Calculated properties

| Formula | Method | Remark | Result |
|---|---|---|---|
| fcc Au(100)/defect chalcopyrite ZnAl<sub>2</sub>Se<sub>4</sub>(001) stack, coincidence cell 2 | r²SCAN+rVV10 | this method failed a lab check: work of separation | interface separation energy 0.863 J/m² |
| rhombohedral Fe<sub>2</sub>O<sub>3</sub>(10-11)/monoclinic InTaO<sub>4</sub>(010) stack | r²SCAN+rVV10 | - | interface separation energy 1.44 J/m²; shortest nearest-neighbor distance across the interface 2.03 Å; interface dipole Δ 0.508 eV |
| rock-salt LiI(100)/tetragonal Pb<sub>2</sub>ZrTiO<sub>6</sub>(110) [perovskite (100)] stack | r²SCAN+rVV10 | - | interface separation energy 0.898 J/m²; shortest nearest-neighbor distance across the interface 2.00 Å; interface dipole Δ 0.909 eV |
| fcc Al(100)/orthorhombic Ir<sub>2</sub>Si(001) stack | r²SCAN+rVV10 | - | interface separation energy 3.94 J/m²; shortest nearest-neighbor distance across the interface 2.39 Å; work function difference (Al minus Ir<sub>2</sub>Si) -0.848 eV |